Simulation summary

Task: estimate the r²SCAN result for an ordered alloy with nitrogen at a site fraction x = 1/16 on the carbon sublattice of C in Fd3̄m (electrically neutral R3m cell of C₁₅N, shear loading along [112̄] on (111), fully relaxed apart from the imposed shear) (remark: the cell distorts with no load, and only one orientation of that was followed).
Answer: elastic strain energy per atom at a shear strain of 9.6% 70.3 meV/atom

Task: estimate the r²SCAN result for SiO2 in P3121 (α-quartz structure, in biaxial tension in (0001), equal strains in the plane, free along its normal) (remark: past the first instability in r2SCAN).
Answer: stored elastic energy when biaxially strained by 34% 1036.4 meV/atom, stored elastic energy when biaxially strained by 36% 1170.6 meV/atom, stored elastic energy when biaxially strained by 38% 1311.8 meV/atom and stored elastic energy when biaxially strained by 39% 1384.4 meV/atom

Q: What does r²SCAN give for NiSi in Pnma (structure type MnP, b < a < c, biaxial tension with εxx = εyy and σzz = 0, z ⊥ (001))?
A: The stored elastic energy when biaxially strained by 10% is 155.5 meV/atom, the stored elastic energy when biaxially strained by 11.2% is 181.5 meV/atom, the stored elastic energy when biaxially strained by 11.7% is 193.6 meV/atom, the stored elastic energy when biaxially strained by 12% is 200.9 meV/atom, the stored elastic energy when biaxially strained by 12.5% is 212.1 meV/atom and the stored elastic energy when biaxially strained by 13% is 222.7 meV/atom.

Task: estimate the r²SCAN result for GaAs in F4̄3m (fully relaxed (001)[100] shear deformation).
Answer: elastic strain energy per atom at a shear strain of 21% 178.6 meV/atom, elastic strain energy per atom at a shear strain of 24.5% 235.9 meV/atom, elastic strain energy per atom at a shear strain of 28% 296.7 meV/atom, elastic strain energy per atom at a shear strain of 29.9% 330.8 meV/atom, elastic strain energy per atom at a shear strain of 31.5% 359.4 meV/atom and elastic strain energy per atom at a shear strain of 33.2% 390.8 meV/atom

Task: estimate the r²SCAN result for Nb in Im3̄m (fully relaxed (123)[1̄1̄1] shear deformation) (remark: the structure may change to another form before the highest stress).
Answer: elastic strain energy per atom at a shear strain of 2.4% 0.5 meV/atom, elastic strain energy per atom at a shear strain of 3.5% 0.7 meV/atom, elastic strain energy per atom at a shear strain of 5.2% 2.0 meV/atom, elastic strain energy per atom at a shear strain of 7% 4.7 meV/atom, elastic strain energy per atom at a shear strain of 10.5% 14.7 meV/atom and elastic strain energy per atom at a shear strain of 14% 31.3 meV/atom

Task: estimate the r²SCAN result for an ordered alloy with zinc at a site fraction x = 1/16 on the silicon sublattice of Si in Fd3̄m (charge-neutral Si₁₅Zn cell with F4̄3m symmetry, under [111] uniaxial tensile stress, remaining stresses zero).
Answer: deformation energy ΔE at 1% strain in tension 0.9 meV/atom, deformation energy ΔE at 2.5% strain in tension 5.1 meV/atom, deformation energy ΔE at 5% strain in tension 18.8 meV/atom, deformation energy ΔE at 7.5% strain in tension 42.1 meV/atom, deformation energy ΔE at 10% strain in tension 75.9 meV/atom and deformation energy ΔE at 12.5% strain in tension 119.2 meV/atom

Task: estimate the r2SCAN+rVV10 result for BN in P6₃/mmc (layered hexagonal structure, in tension along [0001], other stresses relaxed).
Answer: deformation energy ΔE at 1% strain in tension 0.1 meV/atom, deformation energy ΔE at 2.5% strain in tension 0.6 meV/atom, deformation energy ΔE at 5% strain in tension 2.1 meV/atom, deformation energy ΔE at 7.5% strain in tension 4.3 meV/atom, deformation energy ΔE at 10% strain in tension 6.9 meV/atom and deformation energy ΔE at 12.5% strain in tension 9.8 meV/atom

Task: estimate the r²SCAN result for AlN in P6₃mc (B4 structure, tensile axis ∥ [101̄0], uniaxial stress state).
Answer: deformation energy ΔE at 1% strain in tension 1.1 meV/atom, deformation energy ΔE at 2.5% strain in tension 7.0 meV/atom, deformation energy ΔE at 5% strain in tension 27.5 meV/atom, deformation energy ΔE at 7.5% strain in tension 60.7 meV/atom, deformation energy ΔE at 10% strain in tension 105.2 meV/atom and deformation energy ΔE at 12.5% strain in tension 159.4 meV/atom

Task: estimate the r²SCAN result for Al₃Sc in Pm3̄m (Cu3Au-type (L1_2), tensile loading in the [110] direction, zero transverse and shear stresses).
Answer: deformation energy ΔE at 15% strain in tension 118.5 meV/atom, deformation energy ΔE at 17.5% strain in tension 145.8 meV/atom, deformation energy ΔE at 20% strain in tension 172.9 meV/atom and deformation energy ΔE at 22.5% strain in tension 193.5 meV/atom

Q: What does r²SCAN give for Cu in Fm3̄m (fully relaxed (001)[110] shear deformation)?
A: The elastic strain energy per atom at a shear strain of 1.4% is 0.7 meV/atom, the elastic strain energy per atom at a shear strain of 3.5% is 4.0 meV/atom, the elastic strain energy per atom at a shear strain of 7% is 15.4 meV/atom, the elastic strain energy per atom at a shear strain of 10.5% is 32.7 meV/atom and the elastic strain energy per atom at a shear strain of 14% is 54.2 meV/atom.

Q: What does r²SCAN give for Si₃N₄ in P6₃/m (isostructural with β-Si₃N₄, [0001] tensile strain under uniaxial stress conditions)?
A: The deformation energy ΔE at 26.9% strain in tension is 683.7 meV/atom.

Q: What does r²SCAN give for Al in Fm3̄m (fully relaxed (001)[100] shear deformation)?
A: The elastic strain energy per atom at a shear strain of 1.4% is 0.5 meV/atom, the elastic strain energy per atom at a shear strain of 3.5% is 2.9 meV/atom, the elastic strain energy per atom at a shear strain of 7% is 11.4 meV/atom, the elastic strain energy per atom at a shear strain of 10.5% is 25.0 meV/atom and the elastic strain energy per atom at a shear strain of 14% is 42.4 meV/atom.

Q: What does r²SCAN give for W in Im3̄m (isotropic in-plane tensile strain, (110) orientation, out-of-plane lattice spacing optimized) (remark: past the first instability in r2SCAN)?
A: The stored elastic energy when biaxially strained by 10% is 391.3 meV/atom, the stored elastic energy when biaxially strained by 12% is 510.4 meV/atom and the stored elastic energy when biaxially strained by 14% is 622.3 meV/atom.

Q: What does r²SCAN give for TiN in Fm3̄m (stretched along [111], otherwise unconstrained) (remark: past the first instability in r2SCAN)?
A: The deformation energy ΔE at 17.5% strain in tension is 363.0 meV/atom, the deformation energy ΔE at 20% strain in tension is 464.6 meV/atom, the deformation energy ΔE at 22.5% strain in tension is 575.8 meV/atom, the deformation energy ΔE at 25% strain in tension is 695.7 meV/atom, the deformation energy ΔE at 27.5% strain in tension is 823.3 meV/atom and the deformation energy ΔE at 30% strain in tension is 957.8 meV/atom.

Q: What does r²SCAN give for TaN in P6̄m2 (WC structure, (0001) biaxial tension, equal in-plane strains, zero out-of-plane normal stress)?
A: The stored elastic energy when biaxially strained by 12% is 614.5 meV/atom and the stored elastic energy when biaxially strained by 14% is 798.1 meV/atom.

Q: What does r²SCAN give for Ge in Fd3̄m (one-dimensional strain normal to (110), laterally clamped)?
A: The deformation energy ΔE at 18% strain in tension is 235.2 meV/atom, the deformation energy ΔE at 21% strain in tension is 299.6 meV/atom, the deformation energy ΔE at 24% strain in tension is 366.1 meV/atom, the deformation energy ΔE at 27% strain in tension is 433.0 meV/atom and the deformation energy ΔE at 30% strain in tension is 498.8 meV/atom.

Q: What does r²SCAN give for Ta in Im3̄m (fully relaxed (112)[111̄] shear deformation)?
A: The elastic strain energy per atom at a shear strain of 11.4% is 39.0 meV/atom, the elastic strain energy per atom at a shear strain of 12.2% is 43.7 meV/atom, the elastic strain energy per atom at a shear strain of 14% is 53.7 meV/atom, the elastic strain energy per atom at a shear strain of 17.5% is 80.4 meV/atom, the elastic strain energy per atom at a shear strain of 21% is 116.9 meV/atom and the elastic strain energy per atom at a shear strain of 24.5% is 161.4 meV/atom.

Task: estimate the r²SCAN result for Ru in P63/mmc (in shear on (11-22) along [11-2-3], other stresses relaxed).
Answer: elastic strain energy per atom at a shear strain of 1.4% 1.8 meV/atom, elastic strain energy per atom at a shear strain of 3.5% 11.2 meV/atom, elastic strain energy per atom at a shear strain of 7% 43.7 meV/atom, elastic strain energy per atom at a shear strain of 10.5% 94.3 meV/atom, elastic strain energy per atom at a shear strain of 14% 157.7 meV/atom and elastic strain energy per atom at a shear strain of 17.5% 226.6 meV/atom

Q: What does r²SCAN give for BaTiO3 in P4mm (tetragonal perovskite structure, in tension along [001], other stresses relaxed) (remark: in r2SCAN the structure is unstable, or nearly so, even before it's strained; the structure may change to another form before the highest stress)?
A: The deformation energy ΔE at 12.5% strain in tension is 26.4 meV/atom, the deformation energy ΔE at 15% strain in tension is 33.5 meV/atom, the deformation energy ΔE at 17.5% strain in tension is 40.7 meV/atom, the deformation energy ΔE at 20% strain in tension is 48.1 meV/atom, the deformation energy ΔE at 22.5% strain in tension is 55.9 meV/atom and the deformation energy ΔE at 25% strain in tension is 64.5 meV/atom.

Task: estimate the r²SCAN result for MoSi₂ in I4/mmm (C11b crystal, stretched in the [111] direction, cell otherwise free to relax) (remark: past the first instability in r2SCAN).
Answer: deformation energy ΔE at 12.5% strain in tension 233.9 meV/atom, deformation energy ΔE at 15% strain in tension 312.0 meV/atom, deformation energy ΔE at 16.3% strain in tension 353.0 meV/atom, deformation energy ΔE at 16.9% strain in tension 373.2 meV/atom, deformation energy ΔE at 17.5% strain in tension 392.0 meV/atom and deformation energy ΔE at 18.1% strain in tension 411.6 meV/atom

Q: What does r²SCAN give for SiC in P6₃mc (4H, relaxed (pure) shear in the (112̄2)[1̄1̄23] system)?
A: The elastic strain energy per atom at a shear strain of 21% is 230.0 meV/atom, the elastic strain energy per atom at a shear strain of 24.5% is 301.9 meV/atom, the elastic strain energy per atom at a shear strain of 28% is 379.0 meV/atom, the elastic strain energy per atom at a shear strain of 31.5% is 459.3 meV/atom, the elastic strain energy per atom at a shear strain of 33.2% is 500.2 meV/atom and the elastic strain energy per atom at a shear strain of 34.1% is 520.4 meV/atom.

Task: estimate the r²SCAN result for Mo in Im-3m (in tension along [110], other stresses relaxed).
Answer: deformation energy ΔE at 15% strain in tension 262.9 meV/atom, deformation energy ΔE at 17.5% strain in tension 341.7 meV/atom and deformation energy ΔE at 20% strain in tension 427.3 meV/atom

Task: estimate the r²SCAN result for CoSi₂ in Fm3̄m (CaF2-type, (100) biaxial tension, equal in-plane strains, zero out-of-plane normal stress).
Answer: stored elastic energy when biaxially strained by 0.8% 1.1 meV/atom, stored elastic energy when biaxially strained by 2% 7.0 meV/atom, stored elastic energy when biaxially strained by 4% 28.9 meV/atom, stored elastic energy when biaxially strained by 6% 65.2 meV/atom, stored elastic energy when biaxially strained by 8% 115.2 meV/atom and stored elastic energy when biaxially strained by 10% 177.7 meV/atom

Q: What does r²SCAN give for HfN in Fm3̄m (stretched along [100], otherwise unconstrained) (remark: past the first instability in r2SCAN)?
A: The deformation energy ΔE at 8.8% strain in tension is 115.4 meV/atom, the deformation energy ΔE at 10% strain in tension is 142.4 meV/atom, the deformation energy ΔE at 11% strain in tension is 164.2 meV/atom, the deformation energy ΔE at 12.5% strain in tension is 196.6 meV/atom and the deformation energy ΔE at 15% strain in tension is 249.5 meV/atom.